Simulation summary

At the DFT-r2SCAN level, an As vacancy with 2 added F near the interface of Al2O3 on As-terminated In0.5Ga0.5As(001) (1.1 Å into the In0.5Ga0.5As from interface 1, the upper As-terminated (001) face of In0.5Ga0.5As against Al2O3) (remark: one site in one model; one charge is only metastable; the same calculation in HSE06 missed its lab check) shows a thermodynamic charge transition level ε(+1/0) referenced to the In0.5Ga0.5As valence band maximum of 0.73 eV, a thermodynamic charge transition level ε(+1/-1) referenced to the In0.5Ga0.5As valence band maximum of 0.64 eV and a thermodynamic charge transition level ε(0/-1) referenced to the In0.5Ga0.5As valence band maximum of 0.55 eV.